When Si₃Ge (space group P-4m2) with substitutional P occupying 1.04% of the Si sublattice (3.8×10²⁰ atoms/cm³) (ordered alloy, neutral-dopant supercell, site adjacent to 4 Si atoms, cell held at the pristine r2SCAN lattice, -42m point symmetry at the site, spin-orbit coupling omitted) is calculated with TASK on r²SCAN geometries (remark: not checked against measurements; another form is close in energy, and other methods may prefer it), the doped-to-undoped band velocity ratio at the Fermi surface, corrected for supercell band folding is 1.01, the band-unfolding weight on the Fermi surface is 99 %, the P band character at EF is 1.0 % and the projected weight of the undoped band on the atom to be replaced, at the Fermi surface is 0.3 %.
We ran DFT (r2SCAN) on rutile-phase GeO₂ (space group P42/mnm) with 4.17% of the Ge atoms replaced by Hf (1.5×10²¹ cm⁻³) (regularly spaced neutral dopants, constrained to the pristine r2SCAN cell, no SO coupling) (remark: not checked against measurements) and found that its v_doped/v_undoped (conduction band velocity, supercell folding corrected, at the filling level for one electron per dopant) is 0.95, its spectral weight of the unfolded conduction band at the level corresponding to one electron per dopant is 95 %, its projection of the conduction band onto Hf atoms at the Fermi energy for one electron per dopant atom is 0.7 % and its projected weight of the undoped conduction band on the atom to be replaced, at the level one electron per dopant would reach is 2.3 %.